At the DFT (r2SCAN) level, ordered Ta0.5Nb0.5MoC [P3m1, trigonal] shows a density of states within about 0.2 eV of the Fermi level of 0.350 states/eV per atom, a Drude plasma energy (mean over directions) of 5.275 eV, a Drude plasma energy (in the basal plane) of 5.084 eV, a Drude plasma energy (along c) of 5.639 eV, a resistivity times mean free path, ρλ (mean over directions) of 11.52 10⁻¹⁶ Ω m² and a resistivity times mean free path, ρλ (in the basal plane) of 12.11 10⁻¹⁶ Ω m². At the DFT (r2SCAN) level, BaCaAuGa [R3m] (on the lattice of BaCaIrGa) shows a density of states within about 0.2 eV of the Fermi level of 0.792 states/eV per atom, a Drude plasma energy (mean over directions) of 2.843 eV, a Drude plasma energy (in the basal plane) of 3.132 eV, a Drude plasma energy (along c) of 2.152 eV, a resistivity times mean free path, ρλ (mean over directions) of 24.89 10⁻¹⁶ Ω m² and a resistivity times mean free path, ρλ (in the basal plane) of 23.72 10⁻¹⁶ Ω m². At the DFT (r2SCAN) level, Y2GeS [R-3m] shows a density of states within about 0.2 eV of the Fermi level of 0.199 states/eV per atom and a mean Fermi velocity of 4.987 10⁵ m/s. At the PBEsol+D3 level, In4Bi [P-3m1, trigonal] (+1.6% uniaxial strain along [1-100]) shows a density of states within about 0.2 eV of the Fermi level of 0.440 states/eV per atom. According to DFT-PBEsol, Pt3Al [Pm-3m, cubic] (-3.6% biaxial strain in the (001) plane, other dimensions held) has a density of states within about 0.2 eV of the Fermi level of 0.581 states/eV per atom, a mean Fermi velocity of 4.134 10⁵ m/s, an energy relative to the unstrained cell of 75.20 meV/atom and a mean in-plane stress, positive in tension of -25.60 GPa. At the DFT (r2SCAN) level, B2 MnPd (-2% biaxial strain in the (110) plane) (remark: not the ground state) shows a density of states within about 0.2 eV of the Fermi level of 0.454 states/eV per atom, a spin polarisation near the Fermi level of -40.68 %, a largest spin moment on one atom of 4.206 μB and a mean in-plane stress, positive in tension of -4.317 GPa. Experiment gives unstrained MnPd (CuAuI type, P4/mmm) an ordered moment of 4.4 μB (for Mn, 298 K, neutron diffraction). At the MGGAC level, RuAl [Amm2] shows a density of states within about 0.2 eV of the Fermi level of 0.676 states/eV per atom. According to DFT (LDA), CsCo2P2 [I4/mmm, tetragonal] (+0.8% uniaxial strain along [001]) has a density of states within about 0.2 eV of the Fermi level of 0.515 states/eV per atom. According to hybrid DFT (HSE06), VRuCuZn [F-43m, cubic] has a density of states within about 0.2 eV of the Fermi level of 0.299 states/eV per atom, a spin polarisation near the Fermi level of 7.79 % and a largest spin moment on one atom of 1.825 μB. According to r2SCAN-L, Ti3WIn2 [P4/mmm, tetragonal] has a density of states within about 0.2 eV of the Fermi level of 0.636 states/eV per atom. According to DFT (r2SCAN), HfPt2Si2 [I4/mmm, tetragonal] has a density of states within about 0.2 eV of the Fermi level of 0.547 states/eV per atom. At the r2SCAN+SOC level, MgHfZnGa [Pmmm, orthorhombic] shows a density of states within about 0.2 eV of the Fermi level of 0.312 states/eV per atom and a mean Fermi velocity of 6.584 10⁵ m/s. At the revTPSS level, ordered Ga1.5Al0.5NAs [Cmm2, orthorhombic] shows a density of states within about 0.2 eV of the Fermi level of 0.161 states/eV per atom. At the DFT-PBEsol level, Au2AgCoIn2 [C2, monoclinic] (remark: not the ground state; doubtful) shows a density of states within about 0.2 eV of the Fermi level of 0.753 states/eV per atom, a spin polarisation near the Fermi level of -42.54 % and a largest spin moment on one atom of 0.902 μB. At the DFT (LDA) level, Ti2AlO [P63/mmc, hexagonal] shows a density of states within about 0.2 eV of the Fermi level of 0.664 states/eV per atom. According to DFT (r2SCAN), MnAgF6 [R-3, rhombohedral] has a density of states within about 0.2 eV of the Fermi level of 0.469 states/eV per atom, a spin polarisation near the Fermi level of -100 % and a largest spin moment on one atom of 2.559 μB.